{"formula": "HfZrO4", "sg": "P-4m2", "xc": "AM05", "remark": "doubtful: it includes the strain energy of another functional's geometry", "formation energy [eV/atom]": -3.53}
{"formula": "Si₅GeP₈", "sg": "Cc", "xc": "PBEsol", "formation energy [eV/atom]": 0.01}
{"formula": "Ag3Y2In3", "sg": "P-6m2", "xc": "PBEsol", "formation energy [eV/atom]": -0.07}
{"formula": "HfVO₄", "sg": "I-4m2", "xc": "PBE", "formation energy [eV/atom]": -2.84}
{"formula": "LaYTi2O6", "sg": "Fm-3m", "xc": "PBEsol", "formation energy [eV/atom]": -3.20}
{"formula": "Cd₂Hg₃Se₃Te₂", "sg": "R3m", "xc": "TPSS", "remark": "doubtful: it includes the strain energy of another functional's geometry", "formation energy [eV/atom]": -0.27}
{"formula": "CuSbSe₂", "sg": "Pmn2₁", "xc": "PBE+D3(BJ)", "formation energy [eV/atom]": -0.03, "measured": "CuSbSe2 (Pnma): formation enthalpy = -98.5 kJ/mol, or -0.255 eV/atom (298 K, EMF)"}
{"formula": "ZrTi₂MoN₄", "sg": "P4/mmm", "xc": "PBEsol", "formation energy [eV/atom]": -1.50}
{"formula": "In₂GaAlP₄", "sg": "R3m", "xc": "rSCAN", "remark": "doubtful: it includes the strain energy of another functional's geometry", "formation energy [eV/atom]": -0.47}
{"formula": "SrZrO2Se", "sg": "P4/mmm", "xc": "PBE", "formation energy [eV/atom]": -2.53}
{"formula": "HfMoCN", "sg": "R3m", "xc": "PBE", "formation energy [eV/atom]": -0.74}
{"formula": "Pd₄GeSi", "sg": "Pmmn", "xc": "WC", "remark": "doubtful: it includes the strain energy of another functional's geometry", "formation energy [eV/atom]": -0.47}
{"formula": "MgSnZn2O4", "sg": "P-42m", "xc": "SevenNet-0 (machine-learned potential)", "formation energy [eV/atom]": -1.55}
{"formula": "Co₃GaSnS₂", "sg": "R-3m", "xc": "PBE", "remark": "doubtful: it includes the strain energy of another functional's geometry", "formation energy [eV/atom]": -0.27}
{"formula": "Au₂In", "sg": "P6₃/mmc", "xc": "PBE", "formation energy [eV/atom]": -0.10}
{"formula": "InGa4Sb5", "sg": "Imm2", "xc": "LDA", "formation energy [eV/atom]": -0.14}